Calculated properties

MACE-MPA-0 (machine-learned potential) run on Y4AsP2Te (space group Cmmm) finished: Hill-averaged shear modulus G_H = 52.98 GPa, Hill Young's modulus E_H = 129.8 GPa, ν_VRH = 0.225, polycrystalline P-wave velocity = 5.379 km s⁻¹, polycrystalline shear wave velocity = 3.203 km s⁻¹, elastic-constant Debye temperature T_D = 361.4 K
PET-OMAD-S (machine-learned potential) run on lead magnesium sulfide Pb3Mg2S5 (space group R-3m) finished: Hill-averaged shear modulus G_H = 34.51 GPa, Hill Young's modulus E_H = 87.24 GPa, stiffness matrix element C11 = 97.18 GPa, stiffness matrix element C12 = 38.11 GPa, stiffness matrix element C13 = 44.07 GPa, stiffness matrix element C33 = 110.1 GPa
PET-OMAD-S (machine-learned potential) run on GaIn3N3As (space group P3m1) finished: Hill-averaged shear modulus G_H = 24.35 GPa, Hill Young's modulus E_H = 67.54 GPa, stiffness matrix element C11 = 126.3 GPa, stiffness matrix element C12 = 77.54 GPa, stiffness matrix element C13 = 80.57 GPa, stiffness matrix element C33 = 178.5 GPa
SevenNet-l3i5+D3(BJ) (machine-learned potential) run on LiZnSbO4 (space group I-4) finished: Hill-averaged shear modulus G_H = 12.99 GPa, Hill Young's modulus E_H = 35.55 GPa, stiffness matrix element C11 = 43.16 GPa, stiffness matrix element C12 = 39.95 GPa, stiffness matrix element C13 = 52.72 GPa, stiffness matrix element C33 = 94.85 GPa
PET-MAD-S 1.6 (machine-learned potential) run on Sr-Sc-La-Ir compound Sr2ScLaIr (space group P4/mmm) finished: Hill-averaged shear modulus G_H = 17.29 GPa, Hill Young's modulus E_H = 44.29 GPa, stiffness matrix element C11 = 61.47 GPa, stiffness matrix element C12 = 3.41 GPa, stiffness matrix element C13 = 25.49 GPa, stiffness matrix element C33 = 88.83 GPa
PET-OMat-S (machine-learned potential) run on lanthanum zinc silicide LaZn3Si (space group I4mm) finished: Hill-averaged shear modulus G_H = 52.20 GPa, Hill Young's modulus E_H = 127.6 GPa, stiffness matrix element C11 = 138.9 GPa, stiffness matrix element C12 = 42.28 GPa, stiffness matrix element C13 = 51.75 GPa, stiffness matrix element C33 = 121.2 GPa
PET-OMAD-S+D3(BJ) (machine-learned potential) run on lithium lutetium carbide LiLuC (space group F-43m) finished: Hill-averaged shear modulus G_H = 55.50 GPa, Hill Young's modulus E_H = 149.9 GPa, stiffness matrix element C11 = 297.0 GPa, stiffness matrix element C12 = 102.9 GPa, stiffness matrix element C44 = 37.49 GPa, ν_VRH = 0.351
SevenNet-l3i5+D3(BJ) (machine-learned potential) run on AgSnCl3 (space group P1) finished: Hill-averaged shear modulus G_H = 3.51 GPa, Hill Young's modulus E_H = 9.75 GPa, ν_VRH = 0.387, polycrystalline P-wave velocity = 2.292 km s⁻¹, polycrystalline shear wave velocity = 0.984 km s⁻¹, elastic-constant Debye temperature T_D = 106.0 K